DFT results

- SiO2(101) (α-cristobalite, 4.9 single silanols/nm²), band of the bend of OH bonded to Si (mixed with the Si-O stretch of OH bonded to Si; 2 modes per cell) at the reacting site before the step O-HfBr3* + NH3 → O-HfBr2(NH2)* + HBr (earlier: HfBr4 binds at O-H and loses Br as HBr), cell covering 1.6 square nanometres: rev-vdW-DF2 (remark: not checked against measurements) infrared intensity (per cell, field normal to the surface) 130 km/mol